Simulation summary

r2SCAN predicts that Mg2Y2B2N5Cl (space group R-3m) has an electronic part of the relative permittivity at the r²SCAN level of 4.42.
r2SCAN predicts that NiRu2Al3 (space group P-3m1) has a calculated band gap of 0.00 eV.
r2SCAN gives a (0001)-oriented surface of intermetallic Re3Pt4 (space group P63/m) an electron work function of 5.34 eV.
HSE06 predicts that Ag14Sb12O37 (space group R3) has a calculated lowest direct bandgap of 1.22 eV.
r2SCAN gives a (100)-oriented surface of calcium metaborate (space group I-4) a surface formation energy of 0.63 J/m^2.
r2SCAN+rVV10 predicts that the thallium thorium telluride Tl2ThTe3 (space group P63/mcm) has a crystal density of 7.63 g/cm^3, a decomposition energy (negative if stable) of 7 meV atom⁻¹ and a crystal binding energy relative to isolated atoms of 4.01 eV per atom.
r2SCAN+rVV10 gives SbAsS3 (space group P21/c) a shear modulus of 14 GPa and an elastic modulus of 35 GPa.
r2SCAN+rVV10 predicts that the actinium oxide AcO (space group P3m1) has a cell volume per atom of 22.9 Å³ per atom.
HSE06 predicts that BeGeN2 (space group Pna21) has a Nv*K* (electrons, HSE06) of 1, a me* (HSE06, lightest direction) of 0.33 mₑ, a HSE06 conduction-band effective mass in the heavy-mass direction of 0.42 mₑ, a HSE06 minimum direct CB1–CB2 splitting near the CBM of 1.31 eV, an assured electron Fermi-surface complexity factor Nv*K* at the HSE06 level of 1 and an assured conduction-band density of states effective mass at the HSE06 level of 0.37 mₑ.
r2SCAN gives erbium oxyfluoride (space group Pnma) (remark: 4f moments left out) a magnetization M of 0.00 Bohr magnetons per atom.
r2SCAN+U gives Al2Mn3Si3O12 garnet an incompressibility of 178 GPa. Experimentally, it has a bulk modulus of 174.2 GPa (spessartine).
r2SCAN gives CdCuLiGeS4 (space group I-4) a formation energy from the elements of -0.76 eV per atom.
r2SCAN gives the gallium aluminum phosphide GaAl2P3 (space group Cmc21) a shear modulus of 52 GPa and an elastic modulus of 131 GPa.
r2SCAN+rVV10 predicts that the thallium tantalum fluoride TlTaF8 (space group P-1) has a crystal density of 5.24 g/cm^3 and a crystal binding energy relative to isolated atoms of 4.65 eV per atom.
r2SCAN predicts that Sc5O3N3 (space group Cmcm) has a shear modulus of 81 GPa and an elastic modulus of 214 GPa.
r2SCAN predicts that TaW (space group Pm-3m) has a shear modulus of 71 GPa and an elastic modulus of 196 GPa.